First-principles data

(001) TaPd2 surface (I4/mmm, No. 139), 16.7 Å slab by GGA-PBEsol => D(E) averaged from about 0.2 eV below to about 0.2 eV above E_F 0.633 states/eV per atom